Simulation summary

When interstitial S inside the layer in free-standing monolayer MoS2 (2H) under 2% biaxial tension is calculated with rev-vdW-DF2, the charge state with the lowest formation energy at midgap E_F is 0.00 e.
We ran DFT-HSE06 on substitutional Mn on the W site with an adjacent H adatom in freestanding single-layer 2H-WSe2 and found that its charge state with the lowest formation energy at midgap E_F is 0.00 e, its most positive stable charge state is 1 e and its lowest thermodynamically stable charge state is -1 e.